Computed values

Compound, Space group, Theory, Remark, ZnIn2S4–CdIn2S4 mixing energy (Fd-3m endmembers as reference) [meV/atom]
cubic ZnCdIn4S8, F-43m, DFT-LDA, doubtful: it includes the strain energy of another functional's geometry, 6.786